Computed values

marcasite lithium superoxide (#58) by r2SCAN -> maximum atomic magnetic moment μ_max 0.27 Bohr magnetons, magnetization 0.00 T, energy of the lowest non-ferromagnetic order relative to the ferromagnetic state -19 meV per magnetic atom
bismuth zirconium oxide BiZrO₄ (#2) by Boltzmann equation in r2SCAN -> off-diagonal share of the lattice thermal conductivity at 300 K from r2SCAN Boltzmann transport 23.45 %, max/min LTC anisotropy at 300 K (DFT-r2SCAN + BTE) 1.18, smallest principal value of the lattice thermal conductivity tensor at 300 K calculated with the r²SCAN functional 2.13 W/m·K, average relative linewidth ⟨Γ/ω⟩ at 300 K from the r2SCAN phonon Boltzmann equation 3.16 %, directionally averaged lattice thermal conductivity κ_L at 300 K from the r2SCAN phonon BTE 2.35 W/m·K